Computed values

SrCuSe2 (P4/mmm, No. 123); DFT-PBEsol; volume per atom 24.3 A^3/atom
NbCo3NiAg (Cc); DFT-HSE06 (remark: doubtful: it includes the strain energy of another functional's geometry); formation energy 0.06 eV per atom
Ta5Sn3 (I4/mcm, No. 140); DFT-r2SCAN; formation energy 0.01 eV per atom
VNi6Ge6 (P6/mmm, No. 191); DFT-r2SCAN; shear sound speed (polycrystalline) 3.055 km s⁻¹; Debye temperature (elastic) 433.2 K
Mg4HgS4Te (Cm, No. 8); DFT-PBEsol (remark: doubtful); direction-averaged hole mass m_h (harmonic mean) 0.500 m_0
Cd2HgZnTe4 (Cm), +4.5% shear strain between [001] and [010]; DFT-HSE06; mean NN distance 2.747 angstrom; d_min(Hg–first shell) 2.820 angstrom; maximum first-shell bond length around mercury 2.835 angstrom
Fe4C2AsSe (P-6m2); MACE-MPA-0 (machine-learned potential); elastic stiffness coefficient c44 4.69 GPa; isotropic Poisson ratio (VRH) 0.411
RbKNaP (P63mc, No. 186); DFT-r2SCAN; onset energy of strong light absorption (abs. coeff. 10/μm) 1.934 eV; reflectance R at λ = 589 nm 33.21 %; n(589 nm) 3.356; extinction coefficient k at 589 nm 1.060; n(193 nm) 0.755; extinction coefficient k at 193 nm 0.888